DFT results

With r2SCAN, we obtain for ordered Pt2Sn0.5Si0.5 [R-3m] a Pt 5d orbital occupancy per atom of 9.0, an E_F-referenced center of mass of the occupied Pt 5d partial DOS of -3.68 eV, a Sn 5s orbital occupancy per atom of 1.5, an E_F-referenced center of mass of the occupied Sn 5s partial DOS of -8.16 eV, a Sn 5p orbital occupancy per atom of 2.7 and an E_F-referenced center of mass of the occupied Sn 5p partial DOS of -4.04 eV.
Calculations on Zr3InN [C2/m] with r2SCAN yield a Zr 4d orbital occupancy per atom of 2.8, an E_F-referenced center of mass of the occupied Zr 4d partial DOS of -1.84 eV, an In 5s orbital occupancy per atom of 1.1, an E_F-referenced center of mass of the occupied In 5s partial DOS of -5.65 eV, an In 5p orbital occupancy per atom of 2.3 and an E_F-referenced center of mass of the occupied In 5p partial DOS of -2.52 eV.
With r2SCAN+U, we obtain for sodium barium uranium fluoride (Na2BaUF8) [P1] a F 2p orbital occupancy per atom of 5.6 and an occupied F 2p band center relative to the valence band maximum of -4.32 eV.
With r2SCAN, we obtain for ZrVRh6 [P4/mmm] a Zr 4d orbital occupancy per atom of 2.9, an E_F-referenced center of mass of the occupied Zr 4d partial DOS of -2.95 eV, a V 3d orbital occupancy per atom of 3.7, an E_F-referenced center of mass of the occupied V 3d partial DOS of -2.31 eV, a Rh 4d orbital occupancy per atom of 8.2 and an E_F-referenced center of mass of the occupied Rh 4d partial DOS of -2.89 eV.
Calculations on K4PbPu3O12 [R-3] with r2SCAN+U yield a K 3p orbital occupancy per atom of 6.0, an occupied K 3p band center relative to the valence band maximum of -12.36 eV, a Pb 6s orbital occupancy per atom of 1.7, an occupied Pb 6s band center relative to the valence band maximum of -5.73 eV, a Pb 6p orbital occupancy per atom of 0.8 and an occupied Pb 6p band center relative to the valence band maximum of -3.98 eV.
With r2SCAN+rVV10, we obtain for C4H9N4Sb [P-1] a N 2p orbital occupancy per atom of 3.4, an occupied N 2p band center relative to the valence band maximum of -4.38 eV, a H 1s orbital occupancy per atom of 0.6 and an occupied H 1s band center relative to the valence band maximum of -4.48 eV.
With r2SCAN+rVV10, we obtain for C12H20Cl2ORuS [P-1] an O 2p orbital occupancy per atom of 4.8, an occupied O 2p band center relative to the valence band maximum of -3.52 eV, a S 3p orbital occupancy per atom of 2.4, an occupied S 3p band center relative to the valence band maximum of -6.41 eV, a Cl 3p orbital occupancy per atom of 5.5 and an occupied Cl 3p band center relative to the valence band maximum of -2.08 eV.
With r2SCAN+U, we obtain for MnAs2O6 [P-31m] an O 2p orbital occupancy per atom of 4.9 and an occupied O 2p band center relative to the valence band maximum of -3.73 eV.
With r2SCAN, we obtain for Fe7Co [Pmmm] a Fe 3d orbital occupancy per atom of 6.8, an E_F-referenced center of mass of the occupied Fe 3d partial DOS of -2.40 eV, a Co 3d orbital occupancy per atom of 7.8 and an E_F-referenced center of mass of the occupied Co 3d partial DOS of -2.51 eV.
Calculations on Ba2UBe2P4 [C2/m] with r2SCAN yield a Ba 5p orbital occupancy per atom of 6.0, an E_F-referenced center of mass of the occupied Ba 5p partial DOS of -14.20 eV, a U 6d orbital occupancy per atom of 2.7, a U 5f orbital occupancy per atom of 2.9, an E_F-referenced center of mass of the occupied U 5f partial DOS of -1.26 eV and a P 3p orbital occupancy per atom of 4.0.
Calculations on MgCo2SbO6 [R3] with r2SCAN+U yield a Co 3d orbital occupancy per atom of 7.2, an occupied Co 3d band center relative to the valence band maximum of -2.37 eV, a Sb 5s orbital occupancy per atom of 0.7, an occupied Sb 5s band center relative to the valence band maximum of -8.32 eV, a Sb 5p orbital occupancy per atom of 1.0 and an occupied Sb 5p band center relative to the valence band maximum of -5.24 eV.
Calculations on Hf3Ti2Zn3 [Immm] with r2SCAN yield a Hf 5d orbital occupancy per atom of 3.5, an E_F-referenced center of mass of the occupied Hf 5d partial DOS of -1.77 eV, a Ti 3d orbital occupancy per atom of 2.9, an E_F-referenced center of mass of the occupied Ti 3d partial DOS of -1.23 eV, a Zn 3d orbital occupancy per atom of 9.9 and an E_F-referenced center of mass of the occupied Zn 3d partial DOS of -7.29 eV.
With r2SCAN, we obtain for calcium platinum germanide (Ca2PtGe) [P21/m] a Pt 5d orbital occupancy per atom of 9.3, an E_F-referenced center of mass of the occupied Pt 5d partial DOS of -3.23 eV, a Ge 4s orbital occupancy per atom of 1.6, an E_F-referenced center of mass of the occupied Ge 4s partial DOS of -8.56 eV, a Ge 4p orbital occupancy per atom of 3.8 and an E_F-referenced center of mass of the occupied Ge 4p partial DOS of -2.27 eV.
Calculations on Ba2PdPuO6 [R-3] with r2SCAN+U yield a Pu 5f orbital occupancy per atom of 4.8, an occupied Pu 5f band center relative to the valence band maximum of -1.81 eV, an O 2p orbital occupancy per atom of 4.9 and an occupied O 2p band center relative to the valence band maximum of -3.02 eV.
With r2SCAN, we obtain for Gd3OSF5 [Pm] a Gd 5d orbital occupancy per atom of 1.2, an occupied Gd 5d band center relative to the valence band maximum of -3.78 eV, a Gd 4f orbital occupancy per atom of 7.1, an occupied Gd 4f band center relative to the valence band maximum of -3.18 eV, an O 2p orbital occupancy per atom of 4.9 and an occupied O 2p band center relative to the valence band maximum of -1.64 eV.
Calculations on Bi4Te3 [R-3m] with r2SCAN+rVV10 yield a Bi 6s orbital occupancy per atom of 1.9, an E_F-referenced center of mass of the occupied Bi 6s partial DOS of -11.15 eV, a Bi 6p orbital occupancy per atom of 2.9, an E_F-referenced center of mass of the occupied Bi 6p partial DOS of -3.26 eV, a Te 5s orbital occupancy per atom of 1.9 and an E_F-referenced center of mass of the occupied Te 5s partial DOS of -11.48 eV.
Calculations on Y3Pd2Sn3 intermetallic [Cmcm] with r2SCAN yield an Y 4d orbital occupancy per atom of 2.0, an E_F-referenced center of mass of the occupied Y 4d partial DOS of -2.23 eV, a Pd 4d orbital occupancy per atom of 9.3, an E_F-referenced center of mass of the occupied Pd 4d partial DOS of -3.47 eV, a Sn 5s orbital occupancy per atom of 1.3 and an E_F-referenced center of mass of the occupied Sn 5s partial DOS of -7.83 eV.
With r2SCAN+rVV10, we obtain for TlMoO2F3 [Imma] an O 2p orbital occupancy per atom of 4.5, an occupied O 2p band center relative to the valence band maximum of -2.10 eV, a F 2p orbital occupancy per atom of 5.5 and an occupied F 2p band center relative to the valence band maximum of -3.26 eV.
Calculations on KSrScSi2O7 [P21/c] with r2SCAN yield a K 3p orbital occupancy per atom of 6.0, an occupied K 3p band center relative to the valence band maximum of -11.42 eV, a Sc 3d orbital occupancy per atom of 1.2, an occupied Sc 3d band center relative to the valence band maximum of -2.64 eV, a Si 3p orbital occupancy per atom of 0.9 and an occupied Si 3p band center relative to the valence band maximum of -3.73 eV.
With r2SCAN+U, we obtain for thallium copper palladium fluoride (TlCuPdF5) [Imma] a Tl 6s orbital occupancy per atom of 1.9, an occupied Tl 6s band center relative to the valence band maximum of -3.61 eV, a Tl 6p orbital occupancy per atom of 0.4, an occupied Tl 6p band center relative to the valence band maximum of -5.07 eV, a Cu 3d orbital occupancy per atom of 9.1 and an occupied Cu 3d band center relative to the valence band maximum of -4.96 eV.
Calculations on YZr2Ni intermetallic [P4mm] with r2SCAN yield an Y 4d orbital occupancy per atom of 2.2, an E_F-referenced center of mass of the occupied Y 4d partial DOS of -1.57 eV, a Zr 4d orbital occupancy per atom of 3.1, an E_F-referenced center of mass of the occupied Zr 4d partial DOS of -1.47 eV, a Ni 3d orbital occupancy per atom of 8.9 and an E_F-referenced center of mass of the occupied Ni 3d partial DOS of -2.01 eV.
With r2SCAN, we obtain for SrLa5Zn6 intermetallic [Cmmm] a La 5d orbital occupancy per atom of 2.7, an E_F-referenced center of mass of the occupied La 5d partial DOS of -1.58 eV, a La 4f orbital occupancy per atom of 0.2, an E_F-referenced center of mass of the occupied La 4f partial DOS of -0.92 eV, a Zn 3d orbital occupancy per atom of 9.9 and an E_F-referenced center of mass of the occupied Zn 3d partial DOS of -7.21 eV.
With r2SCAN, we obtain for lanthanum rhodium platinum antimonide (LaRhPtSb2) [P4/nmm] a Rh 4d orbital occupancy per atom of 8.4, an E_F-referenced center of mass of the occupied Rh 4d partial DOS of -2.60 eV, a Sb 5s orbital occupancy per atom of 1.6, an E_F-referenced center of mass of the occupied Sb 5s partial DOS of -10.11 eV, a Sb 5p orbital occupancy per atom of 3.3 and an E_F-referenced center of mass of the occupied Sb 5p partial DOS of -4.03 eV.
Calculations on Sc8RhGa3 [P63mc] with r2SCAN yield a Sc 3d orbital occupancy per atom of 1.8, an E_F-referenced center of mass of the occupied Sc 3d partial DOS of -1.52 eV, a Rh 4d orbital occupancy per atom of 8.3, an E_F-referenced center of mass of the occupied Rh 4d partial DOS of -2.95 eV, a Ga 4s orbital occupancy per atom of 1.3 and an E_F-referenced center of mass of the occupied Ga 4s partial DOS of -6.53 eV.
Calculations on LiTl2SbO6 [R3] with r2SCAN yield a Tl 6s orbital occupancy per atom of 0.8, an occupied Tl 6s band center relative to the valence band maximum of -5.02 eV, a Tl 6p orbital occupancy per atom of 0.7, an occupied Tl 6p band center relative to the valence band maximum of -2.66 eV, a Sb 5s orbital occupancy per atom of 0.7 and an occupied Sb 5s band center relative to the valence band maximum of -7.24 eV.
With r2SCAN, we obtain for ScCo2B2C [I4/mmm] a C 2p orbital occupancy per atom of 3.5 and an E_F-referenced center of mass of the occupied C 2p partial DOS of -4.77 eV.
With r2SCAN, we obtain for zirconium iridium platinum silicide (Zr2Ir3PtSi4) [P-4m2] a Si 3p orbital occupancy per atom of 2.8 and an E_F-referenced center of mass of the occupied Si 3p partial DOS of -4.71 eV.
Calculations on ScMgCu2Ga2 intermetallic [P-3m1] with r2SCAN yield a Ga 4p orbital occupancy per atom of 2.9 and an E_F-referenced center of mass of the occupied Ga 4p partial DOS of -2.65 eV.
With r2SCAN+U+rVV10, we obtain for potassium copper technetium bromide (KCu2TcBr8) [P-1] a Br 4p orbital occupancy per atom of 5.4 and an occupied Br 4p band center relative to the valence band maximum of -2.35 eV.
With r2SCAN, we obtain for GdY2Pd3In3 intermetallic [Amm2] a Pd 4d orbital occupancy per atom of 9.3, an E_F-referenced center of mass of the occupied Pd 4d partial DOS of -3.33 eV, an In 5s orbital occupancy per atom of 1.1, an E_F-referenced center of mass of the occupied In 5s partial DOS of -5.81 eV, an In 5p orbital occupancy per atom of 2.2 and an E_F-referenced center of mass of the occupied In 5p partial DOS of -2.34 eV.
Calculations on SrLa2Ga6 intermetallic [P6/mmm] with r2SCAN yield a La 5d orbital occupancy per atom of 2.0, an E_F-referenced center of mass of the occupied La 5d partial DOS of -1.74 eV, a La 4f orbital occupancy per atom of 0.1, an E_F-referenced center of mass of the occupied La 4f partial DOS of -1.45 eV, a Ga 4s orbital occupancy per atom of 1.0 and an E_F-referenced center of mass of the occupied Ga 4s partial DOS of -6.60 eV.
With r2SCAN, we obtain for magnesium cobalt silicide (Mg2Co3Si) [R-3m] a Co 3d orbital occupancy per atom of 7.9, an E_F-referenced center of mass of the occupied Co 3d partial DOS of -2.53 eV, a Si 3p orbital occupancy per atom of 3.5 and an E_F-referenced center of mass of the occupied Si 3p partial DOS of -4.34 eV.